First-principles data

compound & case & functional & remark & result \\
\hline
Ga-Zn-O in the amorphous phase (Ga:Zn at. ratio 1:5) & Zn atom (bonded to 4 O at 1.90 to 2.01 Å), undefected host, quenched structure no. 4 & r2SCAN with semicore states & such values missed their lab check; a learned potential made the glass; the sign means little, as η is near 1 & ⁶⁷Zn NQCC (C_Q) -11.5 MHz \\
In-Zn-O in the amorphous phase (In:Zn at. ratio 1:5) & Zn atom (bonded to 4 O; 2.27 Å from the defect) at interstitial H (charge -1; as a hydroxyl; nearest metals Zn at 2.3 Å, Zn at 2.3 Å, Zn at 2.5 Å, Zn at 2.5 Å and In at 2.6 Å) & HSE06 on r2SCAN geometries & such values missed their lab check; a learned potential made the glass; it may ionize in a larger cell; metals trap two of the electrons, and in HSE06 such forms are almost never as stable as charge +1 & ⁶⁷Zn NQCC (C_Q) -6.3 MHz \\
Ga-Zn-O in the amorphous phase (Ga:Zn at. ratio 1:1) & Zn atom (bonded to 4 O; 3.89 Å from the defect) at interstitial H (charge +1; as a hydroxyl; nearest metals Ga at 2.4 Å, Zn at 2.7 Å, Ga at 2.8 Å, Zn at 2.8 Å and Ga at 3.4 Å) & HSE06 on r2SCAN geometries & such values missed their lab check; a learned potential made the glass; the sign means little, as η is near 1 & ⁶⁷Zn NQCC (C_Q) -23.9 MHz \\
Ga-Zn-O in the amorphous phase (Ga:Zn at. ratio 1:2) & Zn atom (bonded to 4 O; 3.84 Å from the defect) at interstitial H (charge -1; as a hydroxyl; nearest metals Zn at 2.2 Å, Zn at 2.4 Å, Zn at 2.5 Å, Zn at 2.6 Å and Zn at 2.7 Å) & r2SCAN & such values missed their lab check; a learned potential made the glass; metals trap two of the electrons, and in HSE06 such forms are almost never as stable as charge +1; includes a lasting rearrangement of the glass & ⁶⁷Zn NQCC (C_Q) 27.9 MHz; EFG tensor asymmetry 0.46 \\